Calculated properties

We ran vdW-DF3-opt1 on FeGaGe (space group P4/nmm, no. 129) and found that its density of electronic states g(E) within roughly 0.4 eV on either side of the Fermi level is 0.604 states/eV per atom. When sodium hydroselenide (NaHSe) (space group Cc, no. 9) is calculated with HSE, the computed band gap E_g is 3.72 eV. We ran r²SCAN on RbLi₂P (space group R-3m, no. 166) and found that its computed direct band gap is 0.911 eV. When ordered InSeBr₀.₅I₀.₅ (space group Cm, no. 8) (constrained to the In₂Te₂BrI lattice) is calculated with r2SCAN+D3(BJ) (remark: without LO-TO splitting), the highest phonon wavenumber at q = 0 (without LO–TO splitting) is 243 cm-1.